Computed values

Formula  Space group  Method  avg. Bader charge (Ca) [e]  avg. Bader charge (Co) [e]  avg. Bader charge (P) [e]  avg. Bader charge (O) [e]
CaCo$_{2}$(PO$_{4}$)$_{2}$  P$\bar{1}$, no. 2  r2SCAN+U  1.69  1.43  3.87  -1.54